Computed values

| formula | case | theory | remark | result |
|---|---|---|---|---|
| tetragonal (P42/nmc) HfO$_{2}$ doped with 6.25 at.% Ti (cation basis) | epitaxially strained to the (111) plane of the polar phase at +3% biaxial strain, in its own lowest-energy orientation, single Hf$_{30}$Ti$_{2}$O$_{64}$ SQS | r2SCAN+rVV10 | the tetragonal cell is distorted, and is tetragonal only on average | average Born effective charge of Ti 5.16 e; average Born effective charge of Hf 5.22 e; average Born effective charge of O -2.61 e |
| HfO$_{2}$:Ti (12.5 cat%) in the monoclinic P21/c phase | epitaxially strained to the (001) plane of the polar phase at +2% biaxial strain, in its own lowest-energy orientation, single Hf$_{28}$Ti$_{4}$O$_{64}$ SQS | r2SCAN+rVV10 | - | average Born effective charge of Ti 5.12 e; average Born effective charge of Hf 5.19 e; average Born effective charge of O -2.59 e |
| tetragonal (P42/nmc) Hf$_{0.5}$Zr$_{0.5}$O$_{2}$ doped with 12.5 at.% Ti (cation basis) | epitaxially strained to the (001) plane of the polar phase at 0% biaxial strain, in its own lowest-energy orientation, single Hf$_{14}$Zr$_{14}$Ti$_{4}$O$_{64}$ SQS | r2SCAN+rVV10 | the tetragonal cell is distorted, and is tetragonal only on average | average Born effective charge of Ti 5.24 e; average Born effective charge of Hf 5.33 e; average Born effective charge of Zr 5.39 e; average Born effective charge of O -2.67 e |
| tetragonal (P42/nmc) Hf0.5Zr0.5O2 with Ti on 6.25% of the cation sites | clamped to the polar phase's (001) plane at +1% biaxial strain, in its own lowest orientation, one quasi-random Hf15Zr15Ti2O64 cell | r2SCAN+rVV10 | the tetragonal cell is distorted, and is tetragonal only on average | average Born effective charge of Ti 5.13 e; average Born effective charge of Hf 5.26 e; average Born effective charge of Zr 5.33 e; average Born effective charge of O -2.64 e |